GGA-PBE run on In2GaPAs2 (P3m1, trigonal) finished: lattice parameter a = 4.217 angstrom, c-axis lattice parameter = 10.39 angstrom, ρ = 4.985 g/cc, mean nearest-neighbour (NN) spacing = 2.557 angstrom, shortest nearest-neighbor distance = 2.487 angstrom
PBE+D3(BJ) run on HfZrS2Se2 (P3m1), Br substituting for S (next to 3 Hf), under +2.4% of biaxial strain in the (0001) plane, 1 in 8 finished: lattice parameter a = 3.759 angstrom, c-axis lattice parameter = 11.82 angstrom, average nearest-neighbor distance at the 3-coordinate dopant site = 2.813 angstrom, volumetric strain based on volume per atom = 1.110 %
GGA-PBE run on ordered AlP0.2As0.8 (Cm, monoclinic), zinc dopant on an aluminum site (site 1 of 5), sublattice concentration 1/15 finished: lattice parameter a = 6.955 angstrom, unit-cell parameter b = 4.018 angstrom, c-axis lattice parameter = 16.59 angstrom, average nearest-neighbor distance at the 4-coordinate dopant site = 2.470 angstrom, volumetric strain based on volume per atom = -0.095 %
PBE+D3(BJ) run on NbWS3Te (P3m1, trigonal), selenium dopant on a sulfur site (site 1 of 3), sublattice concentration 1/12 finished: lattice parameter a = 3.256 angstrom, c-axis lattice parameter = 12.71 angstrom, average nearest-neighbor distance at the 3-coordinate dopant site = 2.572 angstrom, volumetric strain based on volume per atom = 1.650 %
GGA-PBEsol run on epsilon-FeSi, cobalt dopant on an iron site, with 25% cobalt finished: lattice parameter a = 4.409 angstrom, average nearest-neighbor distance at the 13-coordinate dopant site = 2.522 angstrom, volumetric strain based on volume per atom = 0.213 %
GGA-PBEsol run on Ga5Sb4As (Cm) finished: lattice parameter a = 7.350 angstrom, unit-cell parameter b = 4.292 angstrom, c-axis lattice parameter = 17.52 angstrom, ρ = 5.524 g/cc, mean nearest-neighbour (NN) spacing = 2.584 angstrom, average bond length from Sb to its 4 closest atoms = 2.631 angstrom
GGA-PBEsol run on TiWSn4 (Fdd2, orthorhombic) finished: lattice parameter a = 5.539 angstrom, unit-cell parameter b = 9.548 angstrom, c-axis lattice parameter = 18.85 angstrom, ρ = 9.415 g/cc, mean nearest-neighbour (NN) spacing = 2.808 angstrom, average bond length from Sn to its 15 closest atoms = 3.290 angstrom
GGA-PBE run on HfO2 (Pca21, orthorhombic), zirconium dopant on a hafnium site, with 25% zirconium finished: lattice parameter a = 5.296 angstrom, unit-cell parameter b = 5.077 angstrom, c-axis lattice parameter = 5.107 angstrom, average nearest-neighbor distance at the 7-coordinate dopant site = 2.178 angstrom, volumetric strain based on volume per atom = 0.442 %
GGA-PBEsol run on Ga2AlBP4 (Cm, monoclinic) finished: lattice parameter a = 12.20 angstrom, unit-cell parameter b = 3.665 angstrom, c-axis lattice parameter = 6.455 angstrom, ρ = 3.511 g/cc, mean nearest-neighbour (NN) spacing = 2.166 angstrom, conventional unit-cell parameter β = 99.42 degrees
GGA-PBEsol run on CdTiCl6, Hf substituting for Ti in a sheet, 1 in 4 finished: lattice parameter a = 6.458 angstrom, distance between the outermost atomic planes = 2.885 angstrom, average nearest-neighbor distance at the 6-coordinate dopant site = 2.454 angstrom, per-atom area change ΔA/A0 = 0.866 %
r²SCAN run on HgInGaTe4 (I-4, tetragonal) finished: lattice parameter a = 6.356 angstrom, c-axis lattice parameter = 12.08 angstrom
GGA-PBEsol run on Ta2NbN3 (P3, trigonal), tungsten dopant on a niobium site (3-fold site), sublattice concentration 1/6 finished: lattice parameter a = 5.184 angstrom, c-axis lattice parameter = 5.782 angstrom, average nearest-neighbor distance at the 3-coordinate dopant site = 2.007 angstrom, volumetric strain based on volume per atom = -0.230 %